{"formula": "orthorhombic Al4AsP2Sb", "sg": "Amm2", "case": "selenium atom occupying an arsenic lattice site (SeAs), 1/6 substitution", "xc": "HSE06", "calculated maximum bandgap in the neighbourhood of the Fermi energy [eV]": 0.850, "calculated energy of the lowest unoccupied state relative to the highest occupied state [eV]": 0.000}
{"formula": "monoclinic AsGa2In2P3", "sg": "Pm", "case": "neutral gallium on the phosphorus site (GaP) (site 3 of 6), 32-site supercell", "xc": "LDA", "largest atomic spin magnetic moment [μ_B]": 0.000}
{"formula": "pyrite-type IrO2", "xc": "HSE06", "density of states within about 0.4 eV of the Fermi energy [states/eV per atom]": 0.537}
{"formula": "Ta2Se3", "sg": "P21/m", "case": "(110) surface, 11.9 Å film", "xc": "GAM", "density of states within about 0.2 eV of the Fermi energy [states/eV per atom]": 0.336}